## HfNbCN in P3m1, trigonal, Va_C[0], 36-atom cell
PBE results
mean outward shift of the defect site's first shell of neighbours: 0.051 Å
largest shift of a host atom: 0.121 Å

## BaCl2 in Pnma, orthorhombic, Va_Cl[0] (3-fold site), 24-atom cell
PBE+D3 results
computed widest gap near the Fermi level: 4.533 eV
computed gap between filled and empty levels: 0.174 eV

## InCl in Cmcm, orthorhombic, (001) surface plane, 6.7 Å film
r2SCAN results
ionization energy: 5.39 eV

## α-Fe
PBEsol results
lattice constant a: 2.785 Å
density: 8.590 g/cm³
mean distance to the nearest neighbour: 2.412 Å
shortest distance between two atoms: 2.412 Å
measured: a = 2.866 Å (α (bcc), 298 K), density = 7.86 g/cm³ (pure)

## Sn8Ge4Pb3Si in P3m1, trigonal
PET-OMAD-S (machine-learned potential) results
elastic Debye temperature: 179.4 K

## CdBiO2Cl in P2_1/m, monoclinic, free-standing 2D crystal, 2 layers
PBE+D3 results
electron affinity: 4.02 eV

## Be3MgO4 in I-42m, tetragonal, Cu_Mg, 1 in 8
PBE results
computed widest gap near the Fermi level: 4.059 eV
computed gap between filled and empty levels: 0.222 eV

## TaWS4, free-standing 2D crystal
PBEsol results
work function: 5.92 eV

## FeCoNi in P3m1, trigonal, (11-20) surface plane, 4.9 Å film
PBEsol results
computed band gap: 0.00 eV

## TiP-type HfAs in P6_3/mmc, hexagonal, (11-20) surface plane, 3.8 Å film
MACE-MPA-0 (machine-learned potential) results
surface energy: 1.04 J/m2

## 6H-CdI2 in P-3m1, sheet, 3 layers
PBEsol results
electron affinity: 4.14 eV

## Sr2MnO4 in I4/mmm, (001) surface, 18.8 Å film
r2SCAN results
remark: not the ground state
largest spin moment on one atom: 2.763 μB

## InGa2AlO6 in Cm
WC results
remark: doubtful: it includes the strain energy of another functional's geometry
energy of formation: -2.08 eV/atom

## YLuTa2O8 in P2, monoclinic
PBEsol results
remark: doubtful: it includes the strain energy of another functional's geometry
energy of mixing from YTaO4 and LuTaO4 in the P2/c structure: 0.202 meV/atom

## rocksalt LaTe in Fm-3m, cubic
PBEsol results
density of states within about 0.4 eV of the Fermi level: 0.667 states/eV per atom

## RbSO2F in P2_1/m, monoclinic, (001) surface plane, 20.4 Å film
PBE0@PBE results
computed smallest direct gap: 6.472 eV